* α-In₂Se₃-type In₂Se₂Te monolayer ordered Se-In-Se-In-Te upward, the polar form is the one with its fourfold metal below, lowest form kept from a search in a 1×1 cell, on the polar form's lattice, space group P3m1: r2SCAN+rVV10 (remark: not checked against measurements; rough, as the gap is nearly or fully closed; only roughly relaxed, and may have returned to the polar or another known form) total-energy difference E − E(polar) 8.00 meV per 5-atom cell, magnitude of the electrostatic potential step across it 0.95 V, out-of-plane distance Δz between the two surface atomic planes 6.88 Å
* an α-In2Se3-type monolayer of Ga2Se2Te (Se-Ga-Se-Ga-Te from the bottom), the polar form is the one with its fourfold metal below, in a form with both metals fourfold, on its own relaxed lattice: DFT-r2SCAN (remark: not checked against measurements; the gap closes away from the polar form, so it's sensitive to the k-mesh) total-energy difference E − E(polar) -67.61 meV per 5-atom cell
* an α-In2Se3-type monolayer of AlInS2Se (S-Al-Se-In-S from the bottom), the polar form is the one with its fourfold metal below, in a form that is polar, but stacked as AbBaC, on its own relaxed lattice: DFT (LDA) (remark: not checked against measurements) total-energy difference E − E(polar) -13.39 meV per 5-atom cell